Computed values

harmonic transition-state theory on optB88-vdW//rev-vdW-DF2 predicts that RhH(CO)3(ads) → RhH(CO)2(ads) + CO(ads) on Rh(111) (remark: the same calculation in rev-vdW-DF2 missed its lab check on barriers) has a base-10 logarithm of the forward reaction rate constant in s⁻¹ at 200 °C of 10.9, a base-10 logarithm of the forward reaction rate constant in s⁻¹ at 300 °C of 11.3, a base-10 logarithm of the forward reaction rate constant in s⁻¹ at 400 °C of 11.5 and a lg(k_rev/s⁻¹) at 300 °C, site-normalised, unit coverages of 8.6.
ωB97M-V//ωB97X-D3(BJ) predicts that the gas-phase dissociative ionization e⁻ + MoCl3(NMe2) → MoCl3⁺ + NMe2 + 2 e⁻ (remark: not checked against measurements) has a thermochemical threshold E_th(0 K) of 11.87 eV.
r2SCAN predicts that a Ga atom (bonded to 4 O; 3.00 Å from the defect) at interstitial H (charge -1; as a hydroxyl; nearest metals Zn at 2.4 Å, In at 2.7 Å, Ga at 3.0 Å, Zn at 3.4 Å and Zn at 4.0 Å) in low-density non-crystalline InGaZnO4 (mass density 4.75 g/cm³) (remark: not checked against measurements; a learned potential made the glass; metals trap two of the electrons, and in HSE06 such forms are almost never as stable as charge +1; includes a lasting rearrangement of the glass; without the cell's charged background, about 0.2 eV higher per unit of positive charge; with the core hole its sign may differ) has an initial-state chemical shift of the Ga 1s binding energy from its mean in the defect-free film of 0.44 eV and an initial-state Ga 1s core-level shift (CLS) from the same atom's binding energy in the pristine structure of 0.07 eV.
r2SCAN+rVV10 gives polar orthorhombic (Pca21) ZrO2 with Al on 6.25% of the cation sites and compensating vacancies on 1.56% of the O sites ((111) film at -1% biaxial strain, one quasi-random Zr30Al2O63 cell, single domain, axis 1 the long one and 3 along the polarization as counted from fluorite) (remark: not checked against measurements; the polar phase is strongly distorted) a 31 component of the piezoelectric stress tensor e of -0.40 C/m², a 32 component of the piezoelectric stress tensor e of -2.51 C/m², a 15 component of the piezoelectric stress tensor e of 0.12 C/m² and a 24 component of the piezoelectric stress tensor e of 1.07 C/m².
CCSD(T)//ωB97X-D3(BJ) gives the electron-attachment-induced fragmentation of vapor-phase ScBr2(NH2) into ScBr(NH2)⁻ and neutral Br (remark: not checked against measurements; spin-contaminated) a thermochemical threshold E_th(0 K) of 3.55 eV.
r2SCAN predicts that a Zn-on-Si substitution (Zn_Si) in 4H-SiC (lowest-energy structure taken separately for each charge) (remark: not checked against measurements) has a trace of the relaxation volume tensor for q = -2, E_F at the VBM of 5.5 Å3, a relaxation volume in charge state -2 with the Fermi level at the conduction band minimum of 4.8 Å3, a slope of defect formation energy vs. (001) biaxial tensile strain, charge state -2, Fermi level at VBM of -76 meV/% and a slope of defect formation energy vs. tensile strain, uniaxial stress along [100], charge -2, Fermi level at the valence band edge of -30 meV/%.
rev-vdW-DF2 predicts that an ordered monolayer of the phosphonic acid C8H19O3P (R-PO(OH)2 → RPO3H* + ½ H2, R = octyl) on unmodified copper (100) (2-molecule cell, 5.26 molecules/nm²) (remark: this kind of calculation missed its lab check; a proton has passed between the heads, so the equation gives their average form) has a SAM thickness (uncoated surface's top atom to molecules' top atom, H atoms excluded) of 12.7 angstrom.
r2SCAN gives an extra Na atom in amorphous WO3 (charge +1, mean over cells' lowest sites) (remark: a learned potential made the glass) an atoms-in-molecules (AIM) charge on Na of 0.94 e and a total spin moment M_tot of 0 μB.
RPBE//rev-vdW-DF2 gives the reaction CO* → C* + O* on Al/Ni-terminated NiAl(110) (remark: not checked against measurements) a ΔE of reaction with adsorbates at infinite separation of 0.26 eV.
RPBE//rev-vdW-DF2 gives SiOH(ads) on Mo(110) (remark: the same calculation in rev-vdW-DF2 missed its lab check) a formation energy relative to H2O(g), SiH4(g) and H2(g) of -1.82 eV.
ωB97X-D3(BJ) gives gaseous RhF6⁻ (triplet, anion of: rhodium hexafluoride) an energy of zero-point vibrations of 0.370 eV, a min. harmonic vib. freq. of 178 1/cm and a max. harmonic vib. freq. of 680 1/cm.
r2SCAN+rVV10 gives Zn single atom on defective free-standing 1H-MoSe2 monolayer with a four-atom vacancy (1 Mo + 3 neighbouring Se) cut from the upper side (remark: this method missed its lab check) an E_sheet + E_free atom − E_sheet+atom at the most stable site of 1.87 eV, an E_TS − E_free atom for penetration through the sheet of -1.69 eV, an adsorption energy at the most stable site relative to bulk Zn, negative if more stable than the bulk of -0.19 eV, an energy change on moving one Zn atom from the bulk to the transition state for crossing the sheet of 0.00 eV, an energy at the most stable site relative to an adatom on the pristine sheet of -1.67 eV and a transition-state energy of through-layer migration, adatom on the pristine layer as reference of -1.49 eV.
HSE06 ΔSCF on r2SCAN+rVV10 geometries predicts that an O atom (in ClMoO2; bonded to Mo) of the adsorbed product of the step MoO2Cl2 → MoO2Cl* + Cl* on bare Si(100), with buckled dimers (p(2×2)) (coverage 0.85 per nm²) (remark: its lab check passed, but had no case like this; the product may have lower forms; less sure, as electrons probably drifted into a level that the hole pulls down) has an O 1s core-electron binding energy (CEBE) from the adsorbate-free substrate's vacuum level on a scale anchored to one measured line of 535.78 eV.
optB88-vdW//rev-vdW-DF2 predicts that the conversion of adsorbed IrCl3 and adsorbed aluminum into adsorbed IrCl2 and adsorbed AlCl on Ir(111) (remark: this method puts whole depositions too far uphill; a bond is so stretched that an adsorbate may be little more than its pieces) has a ΔE of reaction with adsorbates at infinite separation of -1.34 eV.
transition-state theory on r2SCAN+rVV10 gives the reaction C2F3O2* + H2 → CF3COOH + H* at a full inhibitor layer of CF3COOH (bound by CF3COOH + OH* → C2O2F3* + H2O; 3.6 per nm²) on amorphous Al2O3 with 7.2 OH per nm² (1.11 nm² cell, gas at 10 Pa) (remark: this method missed its lab check on layers' densities and losses; one patch of a glass that a learned potential made; the slab has a lower form) a log10 of the rate coefficient for desorption of the gaseous product in s⁻¹ at 250 °C of 8.9 and a decadic logarithm of the reaction probability per incident molecule at 250 °C of -20.6.
HSE06 gives the H-vacancy pair (H_i–Va_Si) in zinc-blende SiGe (an ordered alloy, charge -1, spin 1, about C3v symmetry, nucleus: Ge with 4 Si at 2.40 Å, 4.06 Å from the atom with the most spin, mean of 3 alike) (remark: the isotropic part lacks core polarization) an isotropic ⁷³Ge hyperfine constant of -3.78 MHz and a ⁷³Ge dipolar hyperfine constant T (A∥ = a_iso + 2T) of -0.74 MHz.
r2SCAN-D4//ωB97X-D3(BJ) gives the ionizing collision of an electron with a free BiF molecule yielding Bi + F⁺ + 2e (remark: not checked against measurements) a thermochemical threshold E_th(0 K) of 21.50 eV.
r2SCAN on r2SCAN+rVV10 geometries gives a surface Ru atom (bonded to H, O and 9 Ru; 1.2 Å below the adsorbate-free surface's top heavy atom) beside reacted PhSH (split into C6H5S (on O and Ru) and H (on Ru)) on Ru(0001), with a quarter layer of O in hcp hollows (2×2) (coverage 0.99 per nm²) (remark: other products may be lower) an atoms-in-molecules (AIM) charge on Ru in the ground state of 0.31 e and a Bader charge on Ru in the core-hole state, including the charge of the hole of -0.02 e.
r2SCAN ΔSCF on r2SCAN+rVV10 geometries gives a Zr atom (bonded to 4 Cl, and to 2 O of the surface) of intact adsorbed ZrCl4 on α-quartz SiO2(0001) surface at a geminal hydroxyl coverage of 9.7 nm⁻² (coverage 0.70 × 10¹⁴ cm⁻²) (remark: not checked against measurements; less sure for a transition metal in a compound) a Zr 3d5/2 BE shift from Zr with 4 bonded Cl neighbors in ZrCl4 vapor of -1.27 eV, a Zr 3d5/2 XPS shift due to initial-state effects, relative to Zr with 4 bonded Cl neighbors in ZrCl4 vapor of -0.51 eV and a final-state relaxation contribution to the Zr 3d5/2 chemical shift from zirconium bonded to 4 chlorine atoms in the free ZrCl4 molecule of -0.76 eV.
PBE0-D3(BJ)//ωB97X-D3(BJ) predicts that the gas-phase dissociative electron attachment e⁻ + Mo(O)EtCl → Mo(O)Et + Cl⁻ (remark: not checked against measurements; a ground state's spin is unsure) has a thermochemical threshold E_th(0 K) of 1.00 eV.
r2SCAN ΔSCF gives an O atom (bonded to 1 Ta at 2.12 Å and 3 Hf at 2.17 to 2.22 Å; 2.0 Å into the amorphous HfO2 from the electrode's outer plane) in a stack of amorphous HfO2 sandwiched between TaN(001) electrodes (remark: atoms' shifts narrowly missed their lab check; one small model of the interface; the shift's zero is unsure by a few tenths of an eV) an O 1s peak shift toward higher binding energy from the average position in a-HfO2 at 3 to 5.5 Å from the metal surface of 0.19 eV.
HSE06 on r2SCAN geometries predicts that an In atom (neighbours O at 2.06, 2.10, 2.15, 2.23 and 2.33 Å; nearest metal In at 2.96 Å; 2.34 Å from the defect) at an O vacancy (charge +1; the missing O was bonded to 2 In and 1 Ga; nearest metals Ga at 2.0 Å, In at 2.3 Å, In at 2.7 Å, Zn at 3.6 Å and Ga at 3.8 Å) in In-Ga-Zn oxide (amorphous, 10:1:1 metal atomic ratio) (remark: not checked against measurements; a learned potential made the glass; this method's Ga and In couplings were 30 to 70% too small in two measured radicals; the isotropic part lacks core polarization; this form is never the stable one in HSE06) has an A_iso(¹¹⁵In) of 461 MHz, a ¹¹⁵In A-tensor principal value (smallest by absolute value) of 436 MHz, a principal ¹¹⁵In hyperfine coupling constant of intermediate magnitude of 437 MHz and a largest-magnitude principal value of the ¹¹⁵In hyperfine tensor of 512 MHz.
PBEsol predicts that magnesium- and hafnium-codoped wurtzite GaN, with 25% and 25% of cation sites occupied, respectively (cell and ions relaxed to zero stress, one Ga24Mg12Hf12N48 SQS cell, single ferroelectric domain) (remark: the same calculation in r2SCAN+rVV10 missed its lab check) has a piezoelectric charge constant d33 of 28.5 pm/V, a piezoelectric charge constant d31 of -9.9 pm/V, a piezoelectric charge constant d15 of -3.6 pm/V and a d33,f of a substrate-clamped film along the c axis of 15.17 pm/V.
ωB97X-D3(BJ) predicts that gaseous Ta(O)Me3 (name: trimethyloxotantalum) has an energy of zero-point vibrations of 2.900 eV.
HSE06 predicts that C on Si's site next to interstitial H in β-Si3N4 (space group P63/m) (charge 0, spin 1/2, about Cs symmetry, nucleus: Si with 4 N at 1.72 to 1.77 Å, 2.72 Å from the atom with the most spin, mean of 2 alike) (remark: this charge is never the stable one; the isotropic part lacks core polarization) has a smallest-magnitude principal value of the ²⁹Si hyperfine tensor of -25.1 MHz, an intermediate-magnitude principal value of the ²⁹Si hyperfine tensor of -25.6 MHz and a ²⁹Si principal hyperfine coupling constant of largest magnitude of -30.9 MHz.
ωB97X-D3(BJ) gives gaseous OsH⁻ (triplet, anion of: osmium monohydride) (remark: a ground state's spin is unsure) an Os–H interatomic distance of 1.606 angstrom.
B2GP-PLYP-D3(BJ)//ωB97X-D3(BJ) predicts that the dissociative attachment process e + CHClBr2 → Cl⁻ + CHBr2 in the gas phase (remark: not checked against measurements) has a thermochemical threshold E_th(0 K) of -0.40 eV.
PBEsol gives TiO2:Mg (rutile, 1 Mg_Ti + 1 V_O in 8 f.u.) (lowest-energy configuration found, (110) film epitaxially strained to SnO2, space group P1, ideal rutile axes with a ≤ b, single domain at 0 K and constant strain) (remark: the same calculation in r2SCAN+rVV10 missed its lab check; for one orientation of the dopants; the cell is polar, so this may be a frozen ferroelectric's response; r2SCAN+rVV10 missed a lab check of how strain shifts anatase's soft mode; undoped rutile TiO2 comes out much too soft) an out-of-plane induced polarization at 1 MV/cm (softer sense) of 2.83 μC cm⁻² and an out-of-plane energy storage density at 1 MV/cm (softer polarity) of 1.41 J/cm³.
RPBE//r2SCAN+rVV10 predicts that the removal of one surface atom as Ni(g) on bare Ni(100) following nitrogen adsorption, 4.2 × 10¹⁴ cm⁻² N added (0.96 nm² surface cell) (remark: not checked against measurements; an upper bound; its electronic state is in doubt) has a removal energy at the easiest site found, with any ligands taken from the surface of 5.02 eV.
r2SCAN+rVV10 gives BF3/m-HfO2(-111), hydroxylated (terminal OH: 2.3 nm⁻², bridging OH: 2.3 nm⁻², H2O: 2.3 nm⁻²) (0.76 intact molecules per nm²) (remark: a bond of the surface opens) a substrate deformation energy E_def,sub of 1.68 eV, an energy cost of distorting the adsorbate from its free geometry to its adsorbed geometry of 2.69 eV, an adsorbate-slab interaction energy, excluding deformation energies of -6.37 eV, a nonlocal vdW term of the adsorption energy of -0.24 eV, a zero-point vibrational energy difference upon adsorption of 0.03 eV and a highest normal-mode wavenumber of the adsorbate in the harmonic approximation of 1186 1/cm.
ωB97M-V//ωB97X-D3(BJ) predicts that C2H4 neutral loss (NiCl2(C2H4)⁻ → NiCl2⁻, gas phase) (remark: not checked against measurements) has a reaction energy for dissociation at 0 K of 0.43 eV.
RPBE gives a coherent epitaxial Co film on Au(111) (remark: the same calculation in r2SCAN+rVV10 missed its lab check on wetting) an incremental formation energy per atom of layer 1 vs. unstrained bulk metal (negative values indicate wetting) of 1.32 eV, a formation energy per atom of monolayer 2 relative to the unstrained bulk metal of 0.06 eV, a formation energy per atom of monolayer 3 relative to the unstrained bulk metal of 0.46 eV, an excess surface energy of the monolayer-covered substrate over the bare substrate, bulk-metal reference of 2.78 J/m2, an adsorption energy per atom of the first monolayer, free-atom reference (positive = exothermic) of 3.03 eV and an energy per atom for the first ML to go subsurface, under the outermost substrate layer of -0.68 eV.